Simulation summary

Task: estimate the r²SCAN+rVV10 result for GeI2 (P63mc).
Answer: E(VB) − E(VB−1) 0.00 eV